DFT results

Cd1 Hg2 S4 Zn1 (space group R3m, rhombohedral) by r2SCAN+rVV10 → m_e* 0.08 m_0
Al1 O1 P1 Zn1 (space group Pca21, orthorhombic) by AK13 → m_e* 0.36 m_0
Ag1 Al3 As2 Te2 (space group P-4m2, tetragonal) by r2SCAN+D3(BJ) → m_e* 0.39 m_0
La1 Li1 O1 Se1 (space group P4/nmm, tetragonal) by MS1 → m_e* 0.53 m_0